{"formula": "BaRuIrAs2", "case": "(100)-oriented film, approximately 8 Å thick", "xc": "DFT (PBEsol)", "calculated band gap [eV]": 0.00}
{"formula": "In2S3", "sg": "R-3c", "case": "Fe substituting for In, 1 in 16", "xc": "hybrid DFT (HSE06)", "substitution energy [eV]": 0.61}
{"formula": "TaTe2", "sg": "P-6m2", "case": "sheet, 1 layer", "xc": "rVV10", "density of states within about 0.2 eV of the Fermi level [states/eV per atom]": 0.983}
{"formula": "Ti3Ni4", "sg": "R-3, #148", "case": "Ta replacing Ni (14-fold site), substitution level 1/16", "xc": "DFT (r2SCAN)", "lattice constant a [Å]": 11.19, "lattice constant c [Å]": 5.077, "mean distance from the doped site to its 14 nearest neighbours [Å]": 2.784, "change in volume per atom [%]": 2.029}
{"formula": "MoRu3Al2", "sg": "Cmmm, #65", "xc": "DFT (PBEsol)", "volume [Å³ per atom]": 13.6}
{"formula": "FeIr2(100)", "sg": "C2/m, #12", "case": "film 18.6 angstroms in thickness", "xc": "DFT (r2SCAN)", "remark": "not the ground state; doubtful", "surface energy [J/m²]": 2.80}
{"formula": "HfZrTi2N4", "sg": "R-3m", "case": "neutral N vacancy (next to 3 Ti and 3 Zr), 32-atom cell", "xc": "DFT (r2SCAN)", "mean outward shift of the defect site's first shell of neighbours [Å]": 0.067, "largest shift of a host atom [Å]": 0.101}
{"formula": "Hf2PtAu", "case": "(001)-oriented film, with a thickness of about 13 Å, orientation given in the ordered crystal's own axes", "xc": "DFT (PBEsol)", "density of states within about 0.2 eV of the Fermi level [states/eV per atom]": 0.699}
{"formula": "Ga3N2P(100)", "sg": "Imm2, #44", "case": "film 8.5 angstroms in thickness", "xc": "hybrid DFT (HSE06)", "mean distance to the nearest neighbour [Å]": 1.983, "distance between the film's outermost nuclei [Å]": 7.806, "shortest distance between two atoms [Å]": 1.856}
{"formula": "Ca2LaCu(110)", "sg": "P4mm, #99", "case": "film 7.6 angstroms in thickness", "xc": "vdW-DF3-opt1", "calculated band gap [eV]": 0.00}
{"formula": "Ru2Ir3Co2(001)", "sg": "C2/m, #12", "case": "film 15.6 angstroms in thickness", "xc": "hybrid DFT (HSE06)", "density of states within about 0.2 eV of the Fermi level [states/eV per atom]": 0.540, "spin polarisation near the Fermi level [%]": -5.70, "largest spin moment on one atom [μB]": 2.366}
{"formula": "Fe2Ni5", "sg": "C2/c, #15", "xc": "r2SCAN+rVV10", "net magnetic moment [μB per atom]": 1.37}